First-principles data

compound  space group  theory  result
Ca3La3(BO3)5  P63mc  DFT (r2SCAN)  avg. Bader charge (Ca) 1.60 e; avg. Bader charge (La) 2.24 e; avg. Bader charge (B) 2.41 e; avg. Bader charge (O) -1.57 e
intermetallic TiAuZn2  F-43m  DFT (r2SCAN)  avg. Bader charge (Ti) 1.41 e; avg. Bader charge (Au) -1.39 e; avg. Bader charge (Zn) -0.01 e
NaCaNpBr6 (sodium calcium neptunium bromide)  P-31c  r2SCAN+U  avg. Bader charge (Na) 0.89 e; avg. Bader charge (Ca) 1.57 e; avg. Bader charge (Np) 2.01 e; avg. Bader charge (Br) -0.75 e
MnGaCr4S8 (manganese gallium chromium sulfide)  F-43m  DFT (r2SCAN)  avg. Bader charge (Mn) 1.20 e; avg. Bader charge (Ga) 1.26 e; avg. Bader charge (Cr) 1.40 e; avg. Bader charge (S) -1.01 e
C22H12S2  P21  r2SCAN+rVV10  avg. Bader charge (C) -0.06 e; avg. Bader charge (H) 0.06 e; avg. Bader charge (S) 0.26 e
Rb2CrSe2 (rubidium chromium selenide)  Ibam  r2SCAN+rVV10  avg. Bader charge (Rb) 0.78 e; avg. Bader charge (Cr) 1.01 e; avg. Bader charge (Se) -1.29 e
V6WGe  Pm-3  DFT (r2SCAN)  avg. Bader charge (V) 0.51 e; avg. Bader charge (W) -1.68 e; avg. Bader charge (Ge) -1.35 e
Y3W2N6 (yttrium tungsten nitride)  I4/mmm  DFT (r2SCAN)  avg. Bader charge (Y) 2.02 e; avg. Bader charge (W) 2.09 e; avg. Bader charge (N) -1.71 e
Fr6At2Br3  C2/m  r2SCAN+rVV10  avg. Bader charge (Fr) 0.75 e; avg. Bader charge (At) -0.82 e; avg. Bader charge (Br) -0.87 e
intermetallic Sr3In2Al  Pnma  DFT (r2SCAN)  avg. Bader charge (Sr) 1.31 e; avg. Bader charge (In) -1.73 e; avg. Bader charge (Al) -0.46 e
CoGaAlO4 (cobalt gallium aluminum oxide)  P4122  r2SCAN+U  avg. Bader charge (Co) 1.37 e; avg. Bader charge (Ga) 1.99 e; avg. Bader charge (Al) 2.58 e; avg. Bader charge (O) -1.48 e
intermetallic LaNiPtZn  R3m  DFT (r2SCAN)  avg. Bader charge (La) 1.53 e; avg. Bader charge (Ni) -0.41 e; avg. Bader charge (Pt) -1.30 e; avg. Bader charge (Zn) 0.18 e
intermetallic HfIr2Au  P4/mmm  DFT (r2SCAN)  avg. Bader charge (Hf) 1.92 e; avg. Bader charge (Ir) -0.68 e; avg. Bader charge (Au) -0.56 e
MgPd5Sb (magnesium palladium antimonide)  P4/mmm  DFT (r2SCAN)  avg. Bader charge (Mg) 1.61 e; avg. Bader charge (Pd) -0.45 e; avg. Bader charge (Sb) 0.66 e
Ba2LaNbO6 (barium lanthanum niobium oxide)  R-3  DFT (r2SCAN)  avg. Bader charge (Ba) 1.58 e; avg. Bader charge (La) 2.10 e; avg. Bader charge (Nb) 2.87 e; avg. Bader charge (O) -1.35 e
intermetallic ScTiRh2  P4/mmm  DFT (r2SCAN)  avg. Bader charge (Sc) 1.55 e; avg. Bader charge (Ti) 1.50 e; avg. Bader charge (Rh) -1.52 e